First-principles data

Zr3Sb2 in R-3m
functional: r²SCAN+SOC
formation energy per atom: -0.57 eV per atom

Fr3At2IBr3Cl3 in #8
functional: PET-MAD-S 1.6+D3(BJ) (machine-learned potential)
formation energy per atom: -1.42 eV per atom

BAl3P3As in P3m1
functional: DFT (r2SCAN)
formation energy per atom: -0.40 eV per atom

LaPdNiZn in #160
functional: WC
formation energy per atom: -0.52 eV per atom

Hg7Cu in #69
functional: DFT-LDA
formation energy per atom: 0.08 eV per atom

Hf3Al4B2 in #155
functional: DFT (PBEsol)
formation energy per atom: -0.23 eV per atom

Mn3Ni2 in Immm
functional: hybrid DFT (HSE06)
remark: doubtful
formation energy per atom: -0.01 eV per atom

Pd2SiGeS8 in P-1
functional: rVV10
formation energy per atom: -0.42 eV per atom

Ti2WSi2 in #127
functional: SevenNet-0 (machine-learned potential)
formation energy per atom: -0.74 eV per atom

Au2AgZn in #12
functional: DFT (PBEsol)
formation energy per atom: -0.13 eV per atom

Ba2MgIn3 in #8
functional: DFT (PBEsol)
formation energy per atom: -0.45 eV per atom

Ta3Nb3Mo2WMn3 in Imm2
functional: DFT (PBEsol)
formation energy per atom: -0.12 eV per atom